DFT (r2SCAN) gives the yttrium–silicon complex (YZr–SiZr) in monoclinic ZrO2 (P21/c) (q = -1) (remark: such values missed their lab check, which had only other elements) an initial-state Zr 3d binding-energy shift from the perfect crystal (one atom 2.5 Å from the defect's centre) of -0.12 eV, an initial-state Zr 3d binding-energy shift from the perfect crystal (one atom 4.6 Å from the defect's centre) of -0.38 eV and an initial-state Zr 3d binding-energy shift from the perfect crystal (one atom 4.7 Å from the defect's centre) of -0.01 eV.